With r²SCAN, we obtain for Ga5BiAl2O12 (R3) (remark: doubtful: it includes the strain energy of another functional's geometry) a mixing enthalpy with respect to R3 Bi3AlO6 and R3 Ga3AlO6 of 66.69 meV atom⁻¹.